{"compound": "Nd3ZrSb5", "space_group": "#193", "method": "DFT (r2SCAN)", "remark": "4f moments left out", "magnetic moment per atom [μB/atom]": 0.00}
{"compound": "YNbN2", "space_group": "#194", "method": "DFT (r2SCAN)", "magnetic moment per atom [μB/atom]": 0.00}
{"compound": "BaPb2Cl6", "space_group": "#157", "method": "vdW-DF-cx", "magnetic moment per atom [μB/atom]": 0.00}
{"compound": "BaLaTl2", "space_group": "#225", "method": "DFT-PBE", "magnetic moment per atom [μB/atom]": 0.00}